First-principles data

Ag on Al's site in α-Al2O3 (space group R-3c) (charge 0, spin 1, about C3 symmetry, nucleus: O with 3 Al at 1.82 to 1.95 Å and 1 Ag at 2.04 Å, 2.04 Å from the atom with the most spin, mean of 3 alike) was studied in DD-PBE0 on HSE06 geometries, where its Fermi contact hyperfine coupling a_iso of ¹⁷O equals -31.7 MHz, its anisotropic ¹⁷O hyperfine coupling constant b (A∥ = a + 2b) equals -16.2 MHz, its C_Q(¹⁷O) equals -3.40 MHz and its Voronoi atomic spin population ρ equals 0.174 electrons.
Y on Zr's site in monoclinic ZrO2 (space group P21/c) (charge 0, spin 1/2, about C1 symmetry, nucleus: O with 3 Zr at 2.05 to 2.17 Å, 2.77 Å from the atom with the most spin) was studied in DD-PBE0 on HSE06 geometries (remark: a lower, rearranged state exists), where its Fermi contact hyperfine coupling a_iso of ¹⁷O equals -9.53 MHz, its anisotropic ¹⁷O hyperfine coupling constant b (A∥ = a + 2b) equals -10.8 MHz, its C_Q(¹⁷O) equals -1.42 MHz and its Voronoi atomic spin population ρ equals 0.063 electrons.
Within HSE06, La_Hf-V_O in ordered Hf0.5Zr0.5O2 (space group Pc) (polar orthorhombic phase, Hf and Zr in alternate (001) planes, charge +2, spin 1/2, on the O site with 2 Hf and 1 Zr at a mean 2.11 Å, about C1 symmetry, nucleus: O with 2 Hf at 2.05 to 2.12 Å and 1 Zr at 2.16 Å, 2.68 Å from the atom with the most spin) (remark: the defect's images may have set the spin's place) is found to have a Fermi contact hyperfine coupling a_iso of ¹⁷O of -6.67 MHz, an anisotropic ¹⁷O hyperfine coupling constant b (A∥ = a + 2b) of -7.24 MHz, a C_Q(¹⁷O) of 0.96 MHz, a η_Q of 0.67, a Voronoi atomic spin population ρ of 0.040 electrons and an atomic s spin population ρ_s (PAW sphere) of 0.001 electrons.
Within DD-PBE0 on HSE06 geometries, Si on Hf's site next to a vacancy of O in HfO2 (space group Pca21) (charge -3, spin 1/2, on the O site with 3 Hf at a mean 2.10 Å, about C1 symmetry, nucleus: O with 3 Hf at 2.06 to 2.11 Å, 2.93 Å from the atom with the most spin) (remark: the electron may be partly the host's own) is found to have a Fermi contact hyperfine coupling a_iso of ¹⁷O of -15.8 MHz, an anisotropic ¹⁷O hyperfine coupling constant b (A∥ = a + 2b) of -1.41 MHz and a Voronoi atomic spin population ρ of 0.022 electrons.
Within DD-PBE0 on HSE06 geometries, Si on Y's site next to a vacancy of O in cubic Y2O3 (space group Ia-3) (charge 0, spin 1/2, on the Y site with 6 O at a mean 2.28 Å, about C1 symmetry, nucleus: O with 1 Si at 1.68 Å and 3 Y at 2.41 to 2.48 Å, 1.68 Å from the atom with the most spin) (remark: this charge is never the stable one) is found to have a Fermi contact hyperfine coupling a_iso of ¹⁷O of -6.71 MHz, an anisotropic ¹⁷O hyperfine coupling constant b (A∥ = a + 2b) of -7.42 MHz, a C_Q(¹⁷O) of -2.53 MHz and a Voronoi atomic spin population ρ of 0.045 electrons.
La on Zr's site in ZrSiO4 (space group I41/amd) (charge +1, spin 1, about C1 symmetry, nucleus: O with 1 Si at 1.68 Å, 1 Zr at 2.23 Å and 1 La at 2.60 Å, 5.15 Å from the atom with the most spin) was studied in DD-PBE0 on HSE06 geometries (remark: the defect's images may have set the spin's place), where its Fermi contact hyperfine coupling a_iso of ¹⁷O equals -29.5 MHz, its anisotropic ¹⁷O hyperfine coupling constant b (A∥ = a + 2b) equals -42.6 MHz, its C_Q(¹⁷O) equals -8.96 MHz and its Voronoi atomic spin population ρ equals 0.536 electrons.
Within PBEsol on HSE06 geometries, F on O's site next to F on O's site in alpha-quartz GeO2 (space group P3121) (charge -1, spin 1/2, about C1 symmetry, nucleus: O with 2 Ge at 1.72 to 1.82 Å, 1.82 Å from the atom with the most spin, the higher in isotropic coupling's size of 2 such) (remark: this charge is never the stable one) is found to have a Fermi contact hyperfine coupling a_iso of ¹⁷O of -111 MHz, an anisotropic ¹⁷O hyperfine coupling constant b (A∥ = a + 2b) of -6.29 MHz, a C_Q(¹⁷O) of -7.53 MHz and a Voronoi atomic spin population ρ of 0.054 electrons.
C_O-S_O in low quartz (SiO2) (charge +1, spin 1/2, about C1 symmetry, nucleus: O with 2 Si at 1.60 to 1.62 Å, 2.73 Å from the atom with the most spin) was studied in HSE06, where its Fermi contact hyperfine coupling a_iso of ¹⁷O equals -21.6 MHz, its anisotropic ¹⁷O hyperfine coupling constant b (A∥ = a + 2b) equals -3.12 MHz, its C_Q(¹⁷O) equals -5.22 MHz, its η_Q equals 0.11, its Voronoi atomic spin population ρ equals 0.021 electrons and its atomic s spin population ρ_s (PAW sphere) equals 0.003 electrons.